(112̄0) hexagonal NbPtGe surface [P6̄m2], t_film = 6.5 Å
functional: MS-PBEl
work function: 4.42 eV

rhombohedral Na₄AgI₅ [R3̄m], neutral vacancy on the I sublattice (V_I) (site 1 of 3), 30-atom host supercell
functional: TM
remark: doubtful: the moment doesn't fit the electron count, so bands are partly filled on this k-mesh
computed widest gap near the Fermi level: 1.900 eV
computed gap between filled and empty levels: 0.000 eV

(110) tetragonal LiPdH surface [P4/mmm], t_film = 9.7 Å
functional: HSE06
computed band gap: 0.00 eV

orthorhombic LaInAl [Pnma]
functional: r2SCAN+SOC
formation energy: -0.57 eV per atom

In₃Ga₃SSe₅, substitutional Zn on the Ga site (Zn_Ga) (next to 1 In, 2 S and 1 Se) in a sheet, 1 out of 9
functional: PBEsol
electron affinity: 5.54 eV

tetragonal Cs₂PdH₄ [I4/mmm]
functional: PBEsol
bulk modulus: 13 GPa

trigonal ZnTiF₆ [P3̄1c], neutral vacancy on the Ti sublattice (V_Ti), 48-atom host supercell
functional: DD-r2SCANH
remark: doubtful
computed widest gap near the Fermi level: 5.975 eV

(100) orthorhombic Sb₂OS₂ surface [Cmc2₁], t_film = 3.9 Å
functional: rVV10
remark: doubtful: the cells may differ in a second way, such as a distortion that only some of them made, so their differences needn't come from the stated change
electron affinity: 4.22 eV

Pt2Si [I4/mmm], Zn substituting for Pt, 12.5% Zn
functional: LDA
density of states within about 0.4 eV of the Fermi level: 0.349 states/eV per atom

tetragonal ScHfTi₂Sb₂ [I4mm], substitutional Ta on the Ti site (Ta_Ti), 1 out of 10
functional: PBEsol
substitution energy: 0.49 eV

orthorhombic La₂Cu₃Ge [Fmmm]
functional: vdW-DF3-opt2
density of states within about 0.4 eV of the Fermi level: 0.683 states/eV per atom

triclinic TeI₄ [P1̄], substitutional Se on the I site (Se_I) (1-fold site), 1 out of 24
functional: HSE06+D3(BJ)
computed widest gap near the Fermi level: 1.021 eV
largest spin moment on one atom: 0.565 μB

Hf2S [P63/mmc], Co substituting for Hf, 1 in 16
functional: r2SCAN+rVV10
remark: doubtful: it includes the strain energy of another functional's geometry
substitution energy: 1.80 eV

monoclinic SnGe₇Se₃Te₅ [Pm]
functional: vdW-DF-cx
computed gap between filled and empty levels: 0.151 eV

(001) monoclinic MnGeO₃ surface [C2/c], t_film = 10.3 Å
functional: r2SCAN
remark: not the ground state
electron affinity: 4.20 eV

(100) tetragonal K₂HgGeSe₄ surface [I4̄2m], t_film = 7.9 Å
functional: HSE06
computed smallest direct gap: 3.062 eV

tetragonal LaAg₃Al [I4mm]
functional: BEEF-vdW
density of states within about 0.4 eV of the Fermi level: 0.755 states/eV per atom

rhombohedral In₂S₃ [R3̄c], substitutional Y on the In site (Y_In), doped with 25% yttrium
functional: PBEsol
computed widest gap near the Fermi level: 1.234 eV
computed gap between filled and empty levels: 1.234 eV
expt.: undoped In2S3 (β, I41/amd): band gap 2.0 eV

AgIn2AsSe2 [I-4m2], (100) surface, 4.3 Å film
functional: HISS+SOC
computed smallest direct gap: 1.401 eV

monoclinic SrAsH [P2₁/m]
functional: PET-OMat-S (machine-learned potential)
volume: 22.6 Å³ per atom

Au2CuSnTe4 [I-42m], neutral Au-on-Sn antisite, 32-atom cell, from the pure elements
functional: r2SCAN
remark: doubtful: it includes the strain energy of another functional's geometry
formation energy: 0.72 eV

V3SnO8 [P2]
functional: MS0
density of states within about 0.4 eV of the Fermi level: 0.101 states/eV per atom
spin polarisation near the Fermi level: 99.97 %
largest spin moment on one atom: 1.101 μB

HfNb11 [C2/m], neutral Hf-on-Nb antisite (site 2 of 5), 36-atom cell
functional: r2SCAN
mean outward shift of the defect site's first shell of neighbours: 0.087 Å
largest shift of a host atom: 0.131 Å

NaLiWO4 [R3]
functional: r2SCAN
remark: doubtful
hole mass (harmonic mean over directions): 7.905 m_e